First-principles data

According to RPBE, Zn substituting for Al at the Σ5 (210)[001] symmetric tilt grain boundary in L12 Al3Sc (0.89 solute atoms per nm²) (remark: not checked against measurements) has an energy of segregation from the same kind of site in bulk Al3Sc to the most stable site (negative if bound) of -0.23 eV.